First-principles data

At the r2SCAN linear response level, Li3Mn2P2F (space group Imm2) shows a Curie-Weiss temperature by linear response of -3717 K.
At the r2SCAN meta-GGA level, IrOsO4 (space group I41md, No. 109) shows a density of 11.61 g/cm³, a cohesive energy of 5.46 eV/atom and a states at Fermi level of 0.353 per eV per atom.
According to r2SCAN+rVV10 with independent particles and G0W0's gap, where absorption reaches 1 per μm, MgIn2Se4 (space group Fd-3m, No. 227) (gap: G0W0, wavelength: 480, thickness: 500) (remark: 0.42 eV above the gap) has a photon energy at which absorption reaches 1 per μm of 2.50 eV.
According to PBEsol+DMFT at 600 K, Co(OH)2 (space group P-3m1, No. 164) (double counting: following, kelvin: 600) has a magnetic ions' share of the states at the poorer edge of the gap by DMFT, taken as 0 if there is no gap or a wide band sets it of 0.0 %.
At the DFT (PBE) level, TaCuAl (space group Cmcm, No. 63) shows a density of 10.29 g/cm³, an energy above competing phases of -47 meV/atom and a states at Fermi level of 0.53 per eV per atom.
According to r2SCAN meta-GGA, Nb9B2C7 (space group Cmmm, No. 65) has a formation energy of -0.7 eV per atom.
According to HSE06 hybrid DFT, double perovskite La2MgPtO6 has a calculated least direct gap of 3.96 eV.
At the r2SCAN meta-GGA level, LiNdTeS (space group R-3m, No. 166) shows a shear modulus of 20 GPa and a Young's modulus of 52 GPa.